First-principles data

formula & case & theory & change in SiF height from 0 to 9.38 fs [Å] & change in SiF height from 0 to 19.9 fs [Å] & change in SiF height from 0 to 33.34 fs [Å] & change in SiF height from 0 to 49.5 fs [Å] & change in SiF height from 0 to 67.37 fs [Å] & change in SiF height from 0 to 86.85 fs [Å] \\
\hline
Cl-terminated Si(111) (initially one Cl per surface Si) with 2.6 Cl atoms per nm² replaced by F & recoil ejection of SiF from the surface, recoil: 7.731 eV to whole SiF, direction: outward normal, Si-Si bonds to surface: 3, depth of group's Si below highest atom: 2.06 Å, cell: 1.15 nm², temperature: 0 K, one trajectory & r²SCAN molecular dynamics & 0.52 & 1.03 & 1.54 & 2.03 & 2.52 & 3.00 \\